Computed values

Sn₂TiPtS₄Te₄ (No. 8) | HSE (remark: doubtful: it includes the strain energy of another functional's geometry) | energy of mixing from SnPtS2Te2 and SnTiS2Te2 in the Imm2 structure: 7.838 meV/atom